Calculated properties

1. Ga4SrO7 in C2/c: DFT-PBEsol min. optical phonon freq. at Γ (imag. as negative) 71.18 cm^-1, average high-frequency dielectric constant 3.382, n∞ (orientational average) 1.839
2. BaTiP2 in R-3m: DFT-PBEsol min. optical phonon freq. at Γ (imag. as negative) 113.8 cm^-1
3. BSi2As in I-42d: PBEsol+D3 min. optical phonon freq. at Γ (imag. as negative) 145.2 cm^-1
4. CoIrZrMg in F-43m, -1.5% (110) biaxial strain: DFT-HSE06 min. optical phonon freq. at Γ (imag. as negative) 187.4 cm^-1
5. CdZnTe2 in R3m: DFT-PBEsol min. optical phonon freq. at Γ (imag. as negative) 33.04 cm^-1
6. NiZrF6 in Fm-3m, +0.75% biaxial strain in the (001) plane: PBE0-1/3 min. optical phonon freq. at Γ (imag. as negative) 39.10 cm^-1
7. SnIrNiTi in I-4m2: DFT-PBEsol (remark: doubtful: differences from other cells or methods may come from unequal k-meshes, smearings or other settings) min. optical phonon freq. at Γ (imag. as negative) 124.3 cm^-1
8. ordered BCl0.5Br2.5 in Pm: r2SCAN+D3(BJ) min. optical phonon freq. at Γ (imag. as negative) 30.37 cm^-1
9. Zn2CdCu3O6 in P3m1: DFT-PBEsol (remark: doubtful) min. optical phonon freq. at Γ (imag. as negative) 28.00 cm^-1
10. AuNiIr4 in P4/mmm: DFT-HSE06 min. optical phonon freq. at Γ (imag. as negative) 59.25 cm^-1
11. InSc2La in P4/mmm, lattice fixed to that of LaY2In: MACE-MPA-0 (machine-learned potential) min. optical phonon freq. at Γ (imag. as negative) 66.67 cm^-1
12. LiSrN in I4mm: DFT-PBEsol min. optical phonon freq. at Γ (imag. as negative) -116.8 cm^-1
13. GaZn2Y in Amm2: PET-OMat-S (machine-learned potential) min. optical phonon freq. at Γ (imag. as negative) 71.89 cm^-1
14. tetragonal scheelite BiVO4 in I41/a: DFT-PBEsol min. optical phonon freq. at Γ (imag. as negative) 69.74 cm^-1, average high-frequency dielectric constant 7.199, n∞ (orientational average) 2.683, birefringence Δn (ne − no) -0.223 [measured: BiVO4 (phase not stated): refractive index = 2.45 (single crystal, at 670 nm, mean refractive index)]
15. ordered K1.5Na0.5ZnSe2 in Cm: DFT-r2SCAN min. optical phonon freq. at Γ (imag. as negative) 64.05 cm^-1, average high-frequency dielectric constant 4.104, n∞ (orientational average) 2.026
16. TlBa2O3Br in P4/nmm: r2SCAN+D3(BJ) min. optical phonon freq. at Γ (imag. as negative) -29.81 cm^-1, average high-frequency dielectric constant 4.708, n∞ (orientational average) 2.170